Crystal & Case & Theory & Remark & Result \\
\hline
amorphous InGaZnO_x (In/Ga/Zn molar ratio 10/1/1) & O atom (neighbours Ga at 1.84 Å (which has 4 O), In at 2.02 Å (6 O), In at 2.10 Å (6 O); 2.98 Å from the defect) at an O vacancy (charge 0; the missing O was bonded to 2 Ga and 1 Zn; nearest metals Ga at 1.5 Å, Ga at 1.7 Å, Zn at 2.1 Å, Ga at 3.2 Å and In at 3.5 Å) & LAK with a full core hole on r2SCAN geometries & such values missed their lab check; a learned potential made the glass; it may ionize in a larger cell & chemical shift of the O K absorption edge onset vs. the same atom with the defect absent -0.39 eV; O K-edge XANES centroid shift (same atom, with defect minus without) 0.42 eV \\
amorphous InGaZnO_x (In/Ga/Zn molar ratio 4/1/1) & O atom (of those within 4 Å) whose 1s level changes most at an O vacancy (charge +2) & r2SCAN with half a core hole & such values missed their lab check; a learned potential made the glass; some sites include a lasting rearrangement of the glass & chemical shift of the O K-edge NEXAFS onset from the same atom's defect-free value, mean across 31 sites -0.28 eV; defect-induced shift of the O K-edge XAS onset for the same atom (lowest of 31 sites) -1.23 eV; O K-edge XANES onset shift vs. the same atom without the defect (max of 31 sites) 0.36 eV; 1σ spread in the O K-edge onset shift across 31 sites 0.35 eV; chemical shift of the O K-edge NEXAFS onset from the same atom's defect-free value, mean across the 5 sites with 2 In and 1 Ga in the first coordination shell -0.20 eV; shift of the O K-edge absorption onset relative to the same atom without the defect, mean over the 4 sites bonded to 2 In, 1 Ga and 1 Zn -0.25 eV \\